Simulation summary

According to HSE06, a (111)-oriented film of EuPd3 (about 7 Å thick) has a total magnetic moment per atom of 1.72 μB per atom.